Calculated properties

compound; case; method; remark; σ_peak (O K-edge absorption, 1st of 3 peaks) [Mb]; O K-edge XAS intensity at the top of peak 2 of 3 (as a cross section) [Mb]; O K-edge XAS peak height (absolute cross section, 3rd of 3 peaks) [Mb]
a-InGaZnO4 (low density, 5.53 g/cc); O atom (neighbours Ga at 1.91 Å (which has 5 O), Zn at 1.92 Å (4 O), In at 2.13 Å (5 O)), defect-free, quenched sample 2, 1 eV broadening, energy scale calibrated to ZnO's measured peak; r²SCAN with half a core hole; "not checked against measurements; a learned potential made the glass"; 1.01; 0.82; 0.70